CaLu<sub>2</sub> (Fd-3m)
functional: r2SCAN
ΔE<sub>f</sub>: 0.2 eV per atom

Pd<sub>2</sub>PtAu<sub>2</sub> (R-3m)
functional: r2SCAN
Pd 4d PDOS at E<sub>F</sub> (states/eV/Pd atom): 1.05
Pt 5d PDOS at E<sub>F</sub> (states/eV/Pt atom): 1.38
Au 5d PDOS at E<sub>F</sub> (states/eV/Au atom): 0.099